Relaxed structures from a DFT study of interstitial Ca at the Lomer edge dislocation in Si (Fd-3m)

They can include metastable forms and reference structures, such as a clean host or a free molecule. Learned potentials proposed many of the starting structures, and made any amorphous part.

The defect in the dipole's cell (CaSi560, charge -2), relaxed in r2SCAN:
561
Lattice="19.118 -19.3038 -1.9265 19.1181 19.3038 1.9234 0 0 15.3992" pbc="T T T"
Si 19.203 -17.246 -0.003
Si 21.22 -15.864 -0.005
Si 17.398 -15.833 -0.005
Si 15.897 -11.675 -0.002
Si 19.636 -11.735 -0.004
Si 23.477 -11.736 -0.005
Si 12.126 -11.548 -0.001
Si 25.459 -10.375 -0.004
Si 10.19 -10.287 -0.001
Si 14.053 -10.287 -0.002
Si 17.79 -10.315 -0.003
Si 21.563 -10.345 -0.005
Si 8.277 -6.467 -0.001
Si 12.124 -6.465 -0.002
Si 15.838 -6.301 -0.002
Si 19.543 -6.193 -0.004
Si 23.396 -6.177 -0.006
Si 27.341 -6.066 -0.004
Si 31.286 -6.075 -0.009
Si 10.2 -5.235 -0.002
Si 6.492 -5.019 -0.002
Si 13.908 -5.015 -0.002
Si 17.595 -4.81 -0.002
Si 21.408 -4.803 -0.004
Si 25.292 -4.759 -0.011
Si 33.339 -4.758 -0.012
Si 29.329 -4.65 -0.035
Si 9.013 -1.24 -0.003
Si 11.397 -1.237 -0.001
Si 5.414 -0.762 -0.002
Si 14.993 -0.758 -0.003
Si 1.54 -0.707 -0.002
Si 18.848 -0.702 -0.004
Si 22.7 -0.674 -0.005
Si 35.905 -0.671 -0.006
Si 26.584 -0.524 -0.018
Si 31.97 -0.547 -0.01
Si 18.848 -18.588 1.923
Si 17.586 -14.48 1.923
Si 21.401 -14.494 1.921
Si 19.538 -13.102 1.921
Si 23.404 -13.137 1.92
Si 15.83 -12.989 1.923
Si 10.195 -9.005 1.924
Si 14.056 -9.002 1.923
Si 17.792 -8.977 1.922
Si 21.562 -8.956 1.921
Si 25.453 -8.944 1.922
Si 29.313 -8.94 1.924
Si 8.26 -7.743 1.924
Si 12.13 -7.741 1.923
Si 15.902 -7.615 1.923
Si 19.641 -7.559 1.922
Si 23.482 -7.573 1.922
Si 27.38 -7.5 1.924
Si 10.204 -3.988 1.923
Si 6.591 -3.717 1.923
Si 13.817 -3.712 1.923
Si 17.398 -3.454 1.922
Si 21.195 -3.438 1.922
Si 25.042 -3.395 1.924
Si 33.56 -3.385 1.925
Si 29.361 -3.303 1.931
Si 8.514 -2.474 1.922
Si 11.891 -2.472 1.924
Si 4.993 -2.096 1.924
Si 15.417 -2.091 1.923
Si 19.2 -2.04 1.922
Si 23.023 -2.021 1.926
Si 31.695 -1.965 1.925
Si 35.606 -2.023 1.923
Si 26.853 -1.908 1.918
Ca 29.257 -0.402 1.923
Si 7.948 1.896 1.923
Si 12.458 1.896 1.923
Si 3.943 2.024 1.923
Si 16.446 2.026 1.923
Si 20.286 2.053 1.923
Si 24.057 2.104 1.923
Si 34.532 2.11 1.921
Si 27.602 2.504 1.923
Si 30.996 2.501 1.925
Si 10.206 3.111 1.923
Si 6.051 3.342 1.921
Si 14.35 3.348 1.925
Si 18.284 3.445 1.923
Si 22.084 3.473 1.923
Si 25.658 3.724 1.922
Si 32.934 3.732 1.923
Si 29.3 4.009 1.924
Si 8.263 7.478 1.923
Si 12.129 7.476 1.924
Si 16.029 7.566 1.925
Si 19.861 7.57 1.923
Si 23.601 7.626 1.923
Si 27.373 7.753 1.923
Si 10.2 8.92 1.924
Si 14.056 8.925 1.924
Si 17.941 8.961 1.924
Si 21.71 8.988 1.923
Si 25.446 9.014 1.923
Si 23.681 12.999 1.922
Si 16.112 13.126 1.922
Si 19.974 13.109 1.923
Si 18.11 14.497 1.923
Si 21.926 14.491 1.923
Si 19.203 -17.246 3.849
Si 21.22 -15.864 3.846
Si 17.396 -15.835 3.847
Si 15.898 -11.675 3.849
Si 19.636 -11.736 3.846
Si 23.478 -11.736 3.846
Si 25.459 -10.375 3.848
Si 10.19 -10.288 3.849
Si 14.053 -10.288 3.848
Si 17.79 -10.314 3.847
Si 21.563 -10.345 3.846
Si 8.277 -6.467 3.849
Si 12.124 -6.465 3.848
Si 15.839 -6.3 3.848
Si 19.544 -6.193 3.847
Si 23.397 -6.177 3.85
Si 10.2 -5.234 3.848
Si 6.492 -5.019 3.848
Si 13.908 -5.015 3.848
Si 17.596 -4.809 3.846
Si 21.408 -4.803 3.848
Si 9.013 -1.241 3.848
Si 11.396 -1.237 3.849
Si 5.414 -0.762 3.849
Si 14.992 -0.759 3.848
Si 18.848 -0.703 3.849
Si 7.551 0.546 3.848
Si 12.859 0.55 3.849
Si 3.605 0.672 3.848
Si 20.657 0.719 3.848
Si 34.108 0.782 3.845
Si 10.2 4.571 3.849
Si 6.178 4.739 3.847
Si 14.215 4.743 3.85
Si 18.098 4.808 3.85
Si 21.899 4.825 3.85
Si 25.591 5.027 3.85
Si 33.014 5.032 3.85
Si 8.241 6.033 3.848
Si 12.16 6.035 3.85
Si 19.955 6.206 3.849
Si 23.659 6.312 3.848
Si 27.375 6.477 3.849
Si 31.231 6.481 3.849
Si 21.716 10.324 3.848
Si 25.453 10.299 3.848
Si 19.87 11.744 3.849
Si 23.607 11.685 3.847
Si 22.127 15.847 3.848
Si 20.319 17.253 3.847
Si 12.126 -11.548 3.851
Si 27.341 -6.068 3.853
Si 31.287 -6.079 3.862
Si 25.293 -4.759 3.858
Si 33.338 -4.758 3.862
Si 29.331 -4.655 3.891
Si 1.54 -0.707 3.851
Si 22.698 -0.674 3.854
Si 35.905 -0.671 3.853
Si 26.588 -0.527 3.863
Si 31.97 -0.548 3.859
Si 16.797 0.681 3.85
Si 24.482 0.792 3.859
Si 28.057 1.308 3.913
Si 30.524 1.302 3.907
Si 29.304 5.254 3.851
Si 16.106 6.169 3.851
Si 17.946 10.35 3.85
Si 14.054 10.356 3.851
Si 16.026 11.731 3.851
Si 12.134 11.801 3.852
Si 18.319 15.862 3.85
Si 18.847 -18.591 5.772
Si 17.587 -14.48 5.773
Si 21.401 -14.494 5.771
Si 19.539 -13.103 5.771
Si 23.404 -13.137 5.771
Si 15.832 -12.988 5.774
Si 10.195 -9.005 5.774
Si 14.057 -9.001 5.773
Si 17.792 -8.977 5.772
Si 21.561 -8.956 5.772
Si 25.453 -8.944 5.775
Si 29.312 -8.936 5.775
Si 8.26 -7.743 5.774
Si 12.13 -7.741 5.773
Si 15.902 -7.614 5.773
Si 19.64 -7.56 5.772
Si 23.48 -7.574 5.775
Si 27.378 -7.497 5.78
Si 10.203 -3.988 5.773
Si 6.587 -3.716 5.773
Si 13.821 -3.711 5.773
Si 17.408 -3.453 5.772
Si 21.221 -3.435 5.772
Si 25.156 -3.349 5.771
Si 33.457 -3.343 5.776
Si 29.299 -3.127 5.771
Si 8.512 -2.474 5.773
Si 11.893 -2.473 5.774
Si 4.987 -2.096 5.774
Si 15.423 -2.091 5.772
Si 19.216 -2.043 5.773
Si 23.063 -2.021 5.776
Si 35.561 -2.023 5.776
Si 27.05 -1.897 5.769
Si 31.548 -1.905 5.777
Si 7.948 1.896 5.773
Si 12.458 1.897 5.774
Si 3.943 2.024 5.773
Si 16.444 2.027 5.775
Si 20.285 2.053 5.774
Si 24.051 2.107 5.786
Si 34.53 2.104 5.778
Si 27.596 2.516 5.841
Si 31 2.512 5.836
Si 10.206 3.11 5.774
Si 6.052 3.343 5.772
Si 14.349 3.35 5.776
Si 18.284 3.443 5.775
Si 22.08 3.478 5.779
Si 25.653 3.728 5.779
Si 32.937 3.733 5.777
Si 29.3 4.013 5.78
Si 8.263 7.478 5.774
Si 12.129 7.477 5.775
Si 16.029 7.566 5.776
Si 19.862 7.569 5.775
Si 23.601 7.626 5.773
Si 27.373 7.753 5.775
Si 10.2 8.92 5.776
Si 14.056 8.926 5.778
Si 17.941 8.961 5.775
Si 21.71 8.987 5.773
Si 25.446 9.013 5.773
Si 23.681 12.999 5.772
Si 16.112 13.127 5.78
Si 19.974 13.109 5.775
Si 18.11 14.497 5.777
Si 21.926 14.491 5.773
Si 19.202 -17.247 7.697
Si 21.219 -15.865 7.695
Si 17.393 -15.839 7.695
Si 15.9 -11.672 7.698
Si 19.637 -11.734 7.696
Si 23.478 -11.735 7.696
Si 12.128 -11.545 7.698
Si 25.459 -10.374 7.699
Si 10.19 -10.287 7.699
Si 14.055 -10.285 7.698
Si 17.792 -10.313 7.697
Si 21.563 -10.344 7.697
Si 8.276 -6.467 7.699
Si 12.124 -6.464 7.698
Si 15.839 -6.3 7.698
Si 19.545 -6.191 7.696
Si 23.403 -6.168 7.696
Si 27.346 -6.045 7.698
Si 31.267 -6.048 7.7
Si 10.199 -5.234 7.698
Si 6.49 -5.019 7.698
Si 13.908 -5.015 7.698
Si 17.597 -4.809 7.697
Si 21.41 -4.802 7.697
Si 25.297 -4.743 7.697
Si 33.324 -4.744 7.701
Si 29.309 -4.587 7.702
Si 9.013 -1.241 7.698
Si 11.397 -1.237 7.699
Si 5.413 -0.763 7.699
Si 14.993 -0.759 7.697
Si 1.539 -0.708 7.7
Si 18.85 -0.704 7.698
Si 22.705 -0.675 7.699
Si 35.902 -0.67 7.7
Si 26.631 -0.553 7.698
Si 31.959 -0.552 7.7
Si 7.551 0.546 7.698
Si 12.86 0.549 7.698
Si 3.604 0.67 7.697
Si 16.797 0.68 7.699
Si 20.66 0.715 7.698
Si 24.506 0.767 7.701
Si 34.095 0.766 7.698
Si 28.106 1.222 7.716
Si 30.488 1.227 7.717
Si 10.2 4.571 7.699
Si 6.178 4.74 7.697
Si 14.214 4.744 7.7
Si 18.096 4.809 7.7
Si 21.895 4.828 7.703
Si 25.585 5.03 7.705
Si 33.019 5.033 7.704
Si 29.304 5.254 7.709
Si 8.241 6.032 7.699
Si 12.159 6.036 7.701
Si 16.105 6.17 7.701
Si 19.952 6.208 7.702
Si 23.655 6.314 7.7
Si 27.374 6.476 7.7
Si 31.232 6.479 7.699
Si 21.717 10.324 7.698
Si 25.452 10.3 7.697
Si 14.058 10.352 7.708
Si 17.946 10.35 7.701
Si 16.028 11.73 7.705
Si 19.87 11.743 7.7
Si 23.607 11.686 7.697
Si 12.141 11.796 7.713
Si 22.116 15.848 7.698
Si 18.289 15.87 7.701
Si 20.304 17.252 7.698
Si 18.847 -18.59 9.621
Si 17.586 -14.48 9.618
Si 21.401 -14.495 9.62
Si 19.538 -13.103 9.619
Si 23.403 -13.138 9.62
Si 15.832 -12.988 9.621
Si 10.195 -9.005 9.623
Si 14.057 -9 9.623
Si 17.793 -8.976 9.622
Si 21.564 -8.953 9.621
Si 25.455 -8.937 9.622
Si 29.311 -8.931 9.624
Si 8.26 -7.743 9.624
Si 12.13 -7.741 9.623
Si 15.903 -7.614 9.623
Si 19.641 -7.558 9.622
Si 23.483 -7.568 9.622
Si 27.381 -7.487 9.624
Si 10.203 -3.988 9.623
Si 6.587 -3.716 9.623
Si 13.821 -3.711 9.623
Si 17.408 -3.453 9.622
Si 21.222 -3.434 9.622
Si 25.154 -3.349 9.623
Si 33.456 -3.343 9.625
Si 29.3 -3.12 9.626
Si 8.512 -2.475 9.622
Si 11.893 -2.473 9.623
Si 4.986 -2.096 9.623
Si 15.423 -2.091 9.622
Si 19.216 -2.043 9.622
Si 23.064 -2.022 9.624
Si 35.56 -2.023 9.623
Si 27.048 -1.901 9.623
Si 31.554 -1.904 9.624
Si 7.948 1.896 9.622
Si 12.459 1.896 9.623
Si 3.943 2.023 9.622
Si 16.445 2.027 9.623
Si 20.288 2.052 9.623
Si 24.066 2.098 9.623
Si 34.525 2.102 9.621
Si 27.601 2.479 9.623
Si 30.997 2.482 9.624
Si 10.206 3.109 9.623
Si 6.051 3.342 9.621
Si 14.349 3.35 9.624
Si 18.286 3.441 9.624
Si 22.089 3.468 9.623
Si 25.671 3.715 9.622
Si 32.924 3.721 9.622
Si 29.298 3.987 9.623
Si 8.264 7.479 9.624
Si 12.128 7.478 9.626
Si 16.029 7.565 9.628
Si 19.857 7.574 9.624
Si 23.598 7.63 9.623
Si 27.371 7.756 9.623
Si 10.199 8.922 9.626
Si 14.058 8.924 9.631
Si 17.939 8.963 9.626
Si 21.708 8.99 9.623
Si 25.444 9.016 9.623
Si 23.679 13 9.622
Si 16.1 13.136 9.626
Si 19.969 13.112 9.624
Si 18.103 14.498 9.625
Si 21.923 14.491 9.623
Si 19.203 -17.246 11.545
Si 21.22 -15.865 11.544
Si 17.397 -15.835 11.543
Si 15.898 -11.675 11.547
Si 19.636 -11.735 11.544
Si 23.478 -11.735 11.544
Si 12.126 -11.548 11.546
Si 25.459 -10.374 11.544
Si 10.189 -10.288 11.548
Si 14.053 -10.288 11.547
Si 17.79 -10.314 11.547
Si 21.563 -10.345 11.544
Si 8.276 -6.467 11.548
Si 12.124 -6.464 11.548
Si 15.839 -6.3 11.548
Si 19.545 -6.191 11.547
Si 23.403 -6.167 11.547
Si 27.346 -6.045 11.55
Si 10.199 -5.234 11.548
Si 6.491 -5.019 11.548
Si 13.909 -5.014 11.548
Si 17.597 -4.809 11.547
Si 21.41 -4.802 11.547
Si 25.297 -4.742 11.549
Si 33.324 -4.743 11.55
Si 9.013 -1.241 11.547
Si 11.397 -1.237 11.548
Si 5.413 -0.762 11.548
Si 14.993 -0.759 11.547
Si 1.539 -0.708 11.548
Si 18.849 -0.704 11.547
Si 22.705 -0.675 11.548
Si 35.902 -0.669 11.546
Si 26.629 -0.553 11.548
Si 31.959 -0.551 11.548
Si 7.551 0.546 11.547
Si 12.86 0.549 11.548
Si 3.604 0.671 11.547
Si 16.797 0.68 11.547
Si 20.66 0.715 11.548
Si 24.504 0.768 11.544
Si 34.096 0.766 11.543
Si 28.106 1.222 11.53
Si 30.488 1.227 11.531
Si 10.2 4.57 11.548
Si 6.178 4.739 11.546
Si 14.214 4.744 11.549
Si 18.098 4.807 11.548
Si 21.894 4.828 11.542
Si 25.586 5.03 11.54
Si 33.019 5.033 11.541
Si 29.304 5.254 11.536
Si 8.241 6.032 11.548
Si 12.159 6.035 11.549
Si 16.108 6.165 11.549
Si 19.952 6.207 11.545
Si 23.656 6.314 11.545
Si 27.374 6.476 11.545
Si 31.232 6.479 11.544
Si 21.715 10.326 11.548
Si 25.452 10.3 11.548
Si 19.867 11.745 11.549
Si 23.606 11.686 11.547
Si 22.116 15.848 11.548
Si 18.287 15.87 11.55
Si 20.303 17.252 11.547
Si 31.266 -6.047 11.551
Si 29.309 -4.585 11.551
Si 14.05 10.365 11.551
Si 17.942 10.354 11.55
Si 16.023 11.737 11.551
Si 12.128 11.815 11.552
Si 27.595 2.516 13.404
Si 31 2.513 13.412
Si 18.848 -18.587 13.47
Si 17.586 -14.479 13.469
Si 21.401 -14.494 13.469
Si 19.539 -13.102 13.469
Si 23.404 -13.137 13.469
Si 15.83 -12.989 13.472
Si 10.195 -9.006 13.473
Si 14.056 -9.002 13.472
Si 17.792 -8.978 13.472
Si 21.561 -8.957 13.469
Si 25.453 -8.943 13.47
Si 29.313 -8.936 13.472
Si 8.26 -7.743 13.473
Si 12.13 -7.742 13.472
Si 15.902 -7.615 13.472
Si 19.64 -7.56 13.471
Si 23.48 -7.574 13.468
Si 27.378 -7.496 13.468
Si 10.203 -3.988 13.473
Si 6.588 -3.716 13.473
Si 13.821 -3.711 13.473
Si 17.408 -3.453 13.472
Si 21.22 -3.434 13.471
Si 25.156 -3.348 13.476
Si 33.457 -3.342 13.475
Si 29.298 -3.124 13.482
Si 8.512 -2.474 13.472
Si 11.893 -2.473 13.473
Si 4.987 -2.096 13.473
Si 15.423 -2.091 13.472
Si 19.216 -2.043 13.471
Si 23.063 -2.021 13.472
Si 35.561 -2.022 13.47
Si 27.049 -1.895 13.477
Si 31.548 -1.904 13.472
Si 7.948 1.896 13.472
Si 12.458 1.896 13.473
Si 3.943 2.024 13.471
Si 16.444 2.028 13.471
Si 20.285 2.053 13.472
Si 24.048 2.109 13.457
Si 34.53 2.105 13.464
Si 10.206 3.109 13.473
Si 6.052 3.342 13.471
Si 14.349 3.35 13.473
Si 18.285 3.442 13.473
Si 22.079 3.479 13.465
Si 25.652 3.728 13.465
Si 32.937 3.733 13.468
Si 29.299 4.013 13.465
Si 8.264 7.479 13.472
Si 12.129 7.477 13.473
Si 16.03 7.565 13.471
Si 19.862 7.569 13.472
Si 23.601 7.626 13.471
Si 27.373 7.753 13.47
Si 10.2 8.922 13.473
Si 14.058 8.924 13.47
Si 17.942 8.96 13.473
Si 21.71 8.987 13.472
Si 25.446 9.013 13.472
Si 23.678 13 13.472
Si 16.1 13.137 13.476
Si 19.969 13.112 13.474
Si 18.103 14.499 13.474
Si 21.923 14.491 13.473
Si 28.057 1.308 15.333
Si 30.525 1.304 15.341
Si 7.551 0.546 15.397
Si 12.86 0.549 15.398
Si 3.605 0.672 15.396
Si 16.797 0.681 15.395
Si 20.659 0.717 15.398
Si 24.48 0.796 15.384
Si 34.108 0.783 15.394
Si 10.2 4.571 15.397
Si 6.178 4.74 15.396
Si 14.215 4.743 15.398
Si 18.097 4.809 15.397
Si 21.899 4.825 15.396
Si 25.591 5.027 15.395
Si 33.015 5.032 15.395
Si 29.304 5.253 15.395
Si 8.241 6.033 15.397
Si 12.16 6.035 15.398
Si 16.105 6.17 15.398
Si 19.955 6.205 15.398
Si 23.658 6.312 15.397
Si 27.375 6.477 15.396
Si 31.23 6.481 15.395
Si 17.947 10.349 15.397
Si 21.717 10.323 15.397
Si 25.453 10.299 15.397
Si 14.058 10.352 15.395
Si 16.029 11.73 15.396
Si 19.871 11.742 15.397
Si 23.608 11.685 15.396
Si 12.14 11.798 15.392
Si 22.116 15.848 15.398
Si 18.288 15.87 15.399
Si 20.304 17.253 15.396
